DFT results

Compound & Symmetry & Method & Result \\
\hline
Tl3Nd2HoS6 & C2/m & r²SCAN+rVV10 & V/N 26.9 Å³/atom \\
AuRhS$_{2}$ & C2/c & r²SCAN shifted to the HSE06 gap & calculated absorption threshold measured from the band-gap energy 0.18 eV; direct absorption onset at α = 10 μm⁻¹ 1.74 eV; absorption coefficient at 589 nm from direct transitions 22 per μm; ideal PCE at 0.5 μm absorber thickness (direct transitions only) 26.6 % \\
Li$_{3}$Zn$_{2}$Sn$_{4}$ & P6$_{3}$/mmc & r²SCAN & average Bader charge of Li 0.88 e; average Bader charge of Zn -0.24 e; average Bader charge of Sn -0.54 e \\
C$_{24}$H$_{24}$CuN$_{6}$O$_{8}$S$_{2}$ & P$\bar{1}$ & r²SCAN+rVV10 & K$_{0}$ 28 GPa \\
Sc$_{3}$Zr$_{2}$ & R$\bar{3}$m & r²SCAN & DOS(E$_{F}$) 1.33 per eV per atom \\
Nb$_{2}$Ru$_{3}$Al & Cmmm & r²SCAN & average volume of niobium atoms by Bader partitioning 12.7 Å^3; average volume of ruthenium atoms by Bader partitioning 19.4 Å^3; average volume of aluminum atoms by Bader partitioning 6.1 Å^3 \\
Na$_{2}$In$_{2}$B$_{2}$P$_{4}$O$_{16}$(OH)$_{2}$ & P2$_{1}$/c & r²SCAN shifted to the HSE06 gap & n (E ∥ b, λ = 589 nm) 1.61; refractive index along c* at a wavelength of 589 nm 1.62; refractive index n along [100] at λ = 589 nm 1.62 \\
Ba8Sr2In & P-1 & r²SCAN & V/N 58.3 Å³/atom \\